WC gives a (001) film of ZrTiSi (about 7 Å thick (on the ordered crystal's own axes), with Hf for the outermost Zr) an average DOS within approximately ±0.2 eV of the Fermi level of 1.008 states/eV per atom.
DFT-PBEsol predicts that the (110) surface of Zr4AuIn3 in P4/mmm (11.0 Å film) has an average DOS within approximately ±0.2 eV of the Fermi level of 0.930 states/eV per atom.
HLE17 predicts that Y4AgZn in P4/mmm has an average DOS within approximately ±0.2 eV of the Fermi level of 1.286 states/eV per atom.
DFT-PBEsol predicts that MnNi2Zn in Fm-3m has an average DOS within approximately ±0.2 eV of the Fermi level of 0.673 states/eV per atom, an average Fermi velocity of 3.961 10⁵ m/s, a DOS spin polarization near EF of -36.63 % and a largest atomic spin magnetic moment of 3.258 μB.